DFT results

1. fluorinated m-HfO2(001) with 7.6 bridging F nm⁻², plus 0.9 nm⁻² O → 2 F replacements, recoil ejection of HfF from the surface, kick along the outward normal to the group HfF as a whole with ligands that it shared with its neighbours, which has 5 Hf-O, 1 Hf-F and 1 F-Hf bonds to the surface and whose Hf lies 2.23 Å below the highest atom, 1.06 nm² cell at 0 K, one trajectory after a recoil of 27.05 eV, the departing fragment being the kicked atoms with any ligands that hung on them, less any that have broken away: r²SCAN molecular dynamics departing fragment's kinetic energy normal to the surface at 10.11 fs 24.66 eV, departing fragment's kinetic energy normal to the surface at 21.42 fs 20.67 eV, departing fragment's kinetic energy normal to the surface at 33.62 fs 17.93 eV, departing fragment's kinetic energy normal to the surface at 45.36 fs 15.96 eV, departing fragment's kinetic energy normal to the surface at 58.73 fs 13.82 eV, departing fragment's kinetic energy normal to the surface at 72.89 fs 11.58 eV
2. α-cristobalite SiO2(101) surface with 4.9 single silanol groups per nm², band of the Si-O stretch of OH bonded to Si (mixed with the bend of OH bonded to Si; motion of the slab's own bonds; one mode per cell) at the reacting site before the step Hf-O-H* + Hf(NMe2)4 → Hf-O-Hf(NMe2)3* + HNMe2 (earlier: HfCl4 binds at O-H and loses Cl as HCl, then H2O replaces the grafted group's Cl with OH, releasing HCl (three times)), 1.6 nm² cell: PBEsol (remark: such values missed their lab check in r2SCAN+rVV10) harmonic frequency 940 cm-1